Calculated properties

The reaction Cl* + MoO2Cl2 → MoO2Cl3* (bound by one of its O in the place of that Cl) on dimerized Si(100)-(2×1) surface saturated with one Cl atom per dimer atom (1.18 nm² cell) was studied in r2SCAN+rVV10 (remark: this method missed its lab check on barriers), where its surface reaction barrier starting from the adsorbed state equals 0.47 eV and its TS energy relative to separated reactants equals 0.17 eV. The reaction SiH3Cl → SiH3* + Cl* (opening one of the surface's Si-O bonds) on dried amorphous SiO2, with strained, exposed Si and 1.4 free OH per nm² (1.45 nm² cell) was studied in r2SCAN+rVV10 (remark: this method missed its lab check on barriers; an unconfirmed saddle; one patch of a glass that a learned potential made; the slab has a lower form), where its surface reaction barrier starting from the adsorbed state equals 0.32 eV and its TS energy relative to separated reactants equals -0.17 eV.